Computed values

| crystal | case | functional | remark | result |
|---|---|---|---|---|
| process SbBr₂(NH₂)(g) + e⁻ → SbBr(NH₂)(g) + Br⁺(g) + 2e⁻ | - | B2GP-PLYP-D3(BJ)//ωB97X-D3(BJ) | not checked against measurements | thermodynamic threshold energy at 0 K 14.55 eV |
| the reaction Mo((CH3)3CN)(NH2)* → Mo((CH3)3CN)* + NH2* on Mo/N-terminated β-Mo2N(001) | - | rev-vdW-DF2 | this method puts whole depositions too far uphill; the program warned about an electronic state | reaction energy at infinite separation of the adsorbed species 1.15 eV |
| SiCl₃CH₃(ads) → SiCl₂CH₃(ads) + Cl(ads) on Si-terminated CoSi₂(111) | - | r2SCAN+rVV10//rev-vdW-DF2 | the same calculation in rev-vdW-DF2 missed its lab check | activation energy from the adsorbed reactant 0.98 eV; apparent activation barrier, referenced to the gas-phase reactant 0.55 eV |
| bare W(110) surface | reaction SiMe2(nBu)(NMe2) → C8H20NSi* + H* (by C-H scission; SiMe2(nBu)(NMe2) = butyl(dimethylamino)dimethylsilane), lateral cell area: 1.13 nm² | r2SCAN+rVV10 | this method missed its lab check on barriers; crowded by its periodic images | activation barrier relative to the adsorbed state 0.29 eV; saddle-point energy relative to the isolated reactants -1.43 eV |